adsorbate-free Ru (0001) facet, surface Ru atom (bonded to H and 9 Ru; level with the adsorbate-free surface's top heavy atom; one of 6 alike) beside reacted SiH3(NiPr2) (split into C6H14NSi (on Ru) and 3 × H (on Ru)), θ = 0.99 nm⁻²
functional: r2SCAN+rVV10
remark: other products may be lower
Ru-H bond distance: 1.86 angstrom
minimum Ru–Ru bond length: 2.58 angstrom
longest Ru–Ru bond length: 2.74 angstrom